Calculated properties

## Pd6NiAl2 (Fmmm), (001) slab, slab thickness = 12.0 Å
SOGGA results
density of states within about 0.2 eV of the Fermi level: 0.683 states/eV per atom

## LaTi2Rh2 (I4/mmm), (100) slab, slab thickness = 4.3 Å
AM05 results
remark: doubtful
density of states within about 0.2 eV of the Fermi level: 1.437 states/eV per atom

## V4Cr (R-3m), (10-11) slab, slab thickness = 3.4 Å
DFT-PBEsol results
density of states within about 0.2 eV of the Fermi level: 1.318 states/eV per atom

## Ti2NbC (C2/m)
DFT-HSE06 results
density of states within about 0.2 eV of the Fermi level: 0.663 states/eV per atom
mean Fermi velocity: 3.663 10⁵ m/s

## La2Co2Ge2N (C2/m)
vdW-DF3-opt2 results
density of states within about 0.2 eV of the Fermi level: 0.875 states/eV per atom

## ZrNb4Mn5 (P4/mmm), (101) slab, slab thickness = 11.9 Å
DFT-HSE06 results
density of states within about 0.2 eV of the Fermi level: 0.319 states/eV per atom
spin polarisation near the Fermi level: -19.10 %
largest spin moment on one atom: 4.190 μB

## HfCuZn (P-62m)
DFT-HSE06 results
density of states within about 0.2 eV of the Fermi level: 0.439 states/eV per atom

## Ba2In3Bi2 (C2/m)
optB88-vdW results
density of states within about 0.2 eV of the Fermi level: 0.445 states/eV per atom

## Ti2NbIn (Fm-3m), (110) slab, slab thickness = 4.6 Å
r2SCAN+rVV10 results
density of states within about 0.2 eV of the Fermi level: 1.265 states/eV per atom

## Sc2Pd2Ag (P4/mbm), (100) slab, slab thickness = 11.0 Å
DFT-r2SCAN results
remark: doubtful
density of states within about 0.2 eV of the Fermi level: 0.653 states/eV per atom

## Sr2Ag (C2/m), (110) slab, slab thickness = 12.0 Å
DFT-r2SCAN results
density of states within about 0.2 eV of the Fermi level: 0.777 states/eV per atom

## Ru4Ni (Immm)
DFT-PBEsol results
density of states within about 0.2 eV of the Fermi level: 0.966 states/eV per atom
shear modulus (Hill average): 176.8 GPa
Young's modulus (Hill average): 447.0 GPa
Poisson's ratio (Hill average): 0.264
longitudinal speed of sound in a polycrystal: 6.790 km/s
transverse speed of sound in a polycrystal: 3.843 km/s

## Ni2Al2Se5 (P-3m1)
DFT-HSE06 results
remark: not the ground state; doubtful
density of states within about 0.2 eV of the Fermi level: 0.300 states/eV per atom

## Co4NiCu (P3m1)
DFT-r2SCAN results
density of states within about 0.2 eV of the Fermi level: 0.745 states/eV per atom
spin polarisation near the Fermi level: -63.71 %
shear modulus (Hill average): 90.59 GPa
Young's modulus (Hill average): 237.4 GPa
elastic constant C11: 359.5 GPa
elastic constant C12: 175.4 GPa

## SrPd2Sb (Pnma), (100) surface, 7.8 Å film
DFT-HSE06 results
density of states within about 0.2 eV of the Fermi level: 0.551 states/eV per atom

## TiMo (Pmmn), (010) slab, slab thickness = 7.9 Å
DFT-HSE06 results
density of states within about 0.2 eV of the Fermi level: 0.660 states/eV per atom

## B2 LuCd, (110) slab, slab thickness = 10.2 Å
rev-vdW-DF2 results
density of states within about 0.2 eV of the Fermi level: 1.212 states/eV per atom

## LaSc2Ga4 (Immm), (100) slab, slab thickness = 6.1 Å
DFT-r2SCAN results
density of states within about 0.2 eV of the Fermi level: 0.833 states/eV per atom

## NbCu2 (P6_3/mmc), (10-10) slab, slab thickness = 12.5 Å
DFT-r2SCAN results
density of states within about 0.2 eV of the Fermi level: 1.033 states/eV per atom

## Ca5Mg (P4/mmm), (110) surface, 5.6 Å film
DFT-HSE06 results
remark: doubtful
density of states within about 0.2 eV of the Fermi level: 0.851 states/eV per atom

## RuNiSi (Pnma), (001) slab, slab thickness = 10.4 Å
DFT-HSE06 results
density of states within about 0.2 eV of the Fermi level: 0.454 states/eV per atom

## Nb2NiGe2 (C2/m), (100) slab, slab thickness = 4.3 Å
DFT-PBEsol results
remark: doubtful
density of states within about 0.2 eV of the Fermi level: 0.594 states/eV per atom

## CaPd4Sn2 (I4/mcm), (101) slab, slab thickness = 14.5 Å
optPBE-vdW results
density of states within about 0.2 eV of the Fermi level: 0.415 states/eV per atom

## LuPdAl (P-62m)
r2SCAN+rVV10 results
remark: doubtful
density of states within about 0.2 eV of the Fermi level: 0.571 states/eV per atom

## CoPt2Ni, slab model of the (100) surface, approximately 9 Å in thickness, {110}-oriented with respect to the parent tetragonal axes
DFT-r2SCAN results
remark: doubtful: the cell isn't fully relaxed
density of states within about 0.2 eV of the Fermi level: 0.845 states/eV per atom
spin polarisation near the Fermi level: -56.01 %
largest spin moment on one atom: 2.284 μB

## Nb2MoZn (P4/mmm), (110) slab, slab thickness = 6.9 Å
r2SCAN+SOC results
density of states within about 0.2 eV of the Fermi level: 0.890 states/eV per atom

## AgCu (Cmmm), (001) surface, 12.4 Å film
DFT (LDA) results
density of states within about 0.2 eV of the Fermi level: 0.291 states/eV per atom

## NbSnS2Se2 (C2/m)
rev-vdW-DF2 results
density of states within about 0.2 eV of the Fermi level: 0.396 states/eV per atom

## Ta2W2VC5 (I4/mmm), (110) slab, slab thickness = 4.4 Å
HISS results
density of states within about 0.2 eV of the Fermi level: 0.362 states/eV per atom

## TmAl3 (Pm-3m), (111) surface, 4.8 Å film
DFT-r2SCAN results
density of states within about 0.2 eV of the Fermi level: 1.865 states/eV per atom
spin polarisation near the Fermi level: -54.45 %
largest spin moment on one atom: 1.493 μB

## RuFeIrSi (F-43m), (110) surface, 8.3 Å film
DFT-r2SCAN results
density of states within about 0.2 eV of the Fermi level: 0.471 states/eV per atom
spin polarisation near the Fermi level: 19.85 %
largest spin moment on one atom: 3.432 μB

## CaRhSb2 (P4/nmm), (100) slab, slab thickness = 6.5 Å
vdW-DF3-opt1 results
remark: doubtful
density of states within about 0.2 eV of the Fermi level: 0.773 states/eV per atom